First-principles data

Q: What does DFT-PBEsol give for ScTaRu2 (Fm-3m)?
A: The formation energy from the elements is -0.60 eV/atom.

Q: What does r2SCAN+U give for Cr3O24S6Zn (R3, rhombohedral)?
A: The density is 3.12 g cm⁻³, the decomposition energy (negative if stable) is 18 meV per atom and the Fermi-level density of states is 0.20 per eV per atom.

Task: estimate the r2SCAN+rVV10 result for the (103) surface of LiSn2Te3 (Immm).
Answer: E_surf 0.33 J/m²

Q: What does DFT (r2SCAN) give for N3Zr4 (C2/m, monoclinic)?
A: The formation energy from the elements is -1.71 eV/atom.

Q: What does r2SCAN+rVV10 give for the (011) surface plane of Sc2TeY (Cmcm, orthorhombic)?
A: The E_surf is 1.20 J/m².

Task: estimate the DFT (r2SCAN) result for the (411) surface of Y12Ni6In (Im-3).
Answer: workfunction 3.01 eV

Task: estimate the r2SCANh result for Bi14MoO24 (P1, triclinic) (remark: without LO-TO splitting).
Answer: highest-frequency Γ mode without LO–TO splitting 921 1/cm

Q: What does DFT (r2SCAN) give for In3PdSr2 (Cm, monoclinic)?
A: The ρ(300 K) for 8 nm × 8 nm wire (r2SCAN, SOC-corrected where applicable) is 44.6 μΩ·cm, the τ_Drude (300 K, r2SCAN, SOC-corrected where applicable) is 15.4 fs, the Ziman resistivity ρe-ph at T = 77 K (r²SCAN plus SOC correction, if any) is 6.49 μΩ·cm, the unscreened free-carrier plasma energy (r2SCAN meta-GGA, any SOC correction included) is 3.24 eV, the phonon-limited TCR at 300 K (r2SCAN, including any SOC correction) is 0.342 % per K and the ratio of the largest to the smallest principal resistivity is 2.91.

Q: What does DFT (r2SCAN) give for FeCoB (Fmmm)?
A: The inverse absorption coefficient α⁻¹ at 30.4 nm from time-dependent density functional theory is 19.6 nm, the inverse absorption coefficient α⁻¹ at 58.4 nm from time-dependent density functional theory is 5.9 nm, the reflectivity at 30.4 nm (TDDFT) is 1.25 % and the reflectivity at 58.4 nm (TDDFT) is 28.7 %.

Task: estimate the DFT (r2SCAN) result for the (10-1) surface plane of lead scandium antimonate (Pb2ScSbO6) (C2/c, monoclinic).
Answer: E_vac − E_VBM 5.51 eV

Q: What does r2SCAN+rVV10 give for the (110) surface of MgHg4S5 (I-4) (remark: perhaps lowered by a distortion)?
A: The E_surf is 0.43 J/m².

Q: What does AMSET without the carriers' screening of phonons (r2SCAN's bands fitted to HSE06's, with spin-orbit coupling) give for Y3InS6 (R3)?
A: The polar optical phonon (POP) fraction of intrinsic electron scattering at 600 K is 99 %, the best-to-worst-axis S²σ ratio at 600 K from AMSET, at the electron concentration that maximizes the best-axis S²σ is 2.3, the (S²σ)_max along the best-performing axis (n-type, T = 600 K, AMSET) is 6.9 μW/(cm K²), the electrical conductivity at an electron concentration of 10¹⁹ cm⁻³ and 600 K (AMSET) is 5 S/cm and the μe (n = 10¹⁹ cm⁻³, 600 K, AMSET) is 3 cm² V⁻¹ s⁻¹.

Task: estimate the DFT-PBEsol result for Pd3Rh2 (R-3m, rhombohedral).
Answer: modulus of rigidity (G) 89 GPa and modulus of elasticity 238 GPa

Task: estimate the DFT (r2SCAN) result for ScCrTeO6 (P-31c).
Answer: density 5.29 g cm⁻³, decomposition energy (negative if stable) 21 meV per atom and energy of cohesion 5.25 eV/atom

Q: What does DFT (r2SCAN) give for YNi3ZnAl (P-62m)?
A: The modulus of rigidity (G) is 66 GPa and the modulus of elasticity is 169 GPa.

Task: estimate the HSE06 with spin-orbit coupling where it matters, over all directions result for chalcopyrite zinc silicon diarsenide (I-42d, tetragonal).
Answer: average electron effective mass 0.35 m_e